DFT results

PBEsol on HSE06 geometries predicts that Cr on B's site in BN [F-43m] (charge 0, spin 3/2, about C2v symmetry, nucleus: B with 4 N at 1.53 to 1.58 Å, 2.66 Å from the atom with the most spin, mean of 4 alike) (remark: the sign means little, as η is near 1) has a boron-11 quadrupole coupling constant (QCC) of -0.21 MHz.